First-principles data

Within DFT (r2SCAN), 8H-ZnS (+4.5% uniaxial deformation along [0001], cell otherwise fixed) is found to have a strain energy Es of 17.27 meV per atom and a uniaxial stress σ (positive in tension) of 6.087 GPa.

Within DFT (LDA), Ge2Ga2Te5 (P-3m1) is found to have a density of electronic states g(E) within roughly 0.2 eV on either side of the Fermi level of 0.383 states/eV per atom, an elastic stiffness c11 of 61.09 GPa, an elastic stiffness c12 of 51.21 GPa, an elastic stiffness c13 of 29.81 GPa, an elastic stiffness c33 of 47.91 GPa and an elastic stiffness c44 of -1.73 GPa.

ZnSn5O6 (Pmm2) (ε_[010] = +2%, uniaxial) was studied in PBE+D3, where its calculated minimum direct band gap equals 1.457 eV.

GaIn5Se5S (P3m1) (ε_[1-100] = -1.5%, uniaxial) was studied in PBE+D3(BJ), where its electron effective mass m* equals 0.08 m0.

Within rVV10, In4S3Te3 (C2/m) is found to have a volume per atom of 28.7 Å3/atom.

Within PBE+D3(BJ), GaBNP (P-6m2) (ε_[11-20] = +1.6%, uniaxial) is found to have a lattice parameter along the a axis of 3.198 Å, a unit-cell edge length c of 6.713 Å, a density of 3.468 g cm⁻³, a mean nearest-neighbor separation of 1.850 Å, a shortest bond length from P to its first coordination sphere of 1.846 Å and a largest P–ligand distance in the first coordination shell of 1.862 Å.

Within DFT (PBE), Sc3InO6 (R-3) is found to have a calculated minimum direct band gap of 3.887 eV.

Within DFT (PBE), MgCdGa4O8 (F-43m) (-2% biaxial strain in the (001) plane) is found to have a volume per atom of 11.3 Å3/atom.

Within vdW-DF, a 2D sheet of IrO2 (+2% equibiaxial in-plane strain) (remark: doubtful) is found to have a strain energy Es of 14.10 meV per atom.

Cu (Fm-3m) was studied in DFT (LDA), where its bulk modulus B equals 186 GPa. In experiments on it, the bulk modulus is 140 GPa (fcc).

Cs2PdI6 (Fm-3m) (-2% uniaxial strain along [110]) was studied in hybrid DFT (HSE06), where its calculated minimum direct band gap equals 0.395 eV.

PbCaZrSnO6 (F-43m) was studied in DFT (PBEsol), where its calculated energy band gap equals 3.22 eV.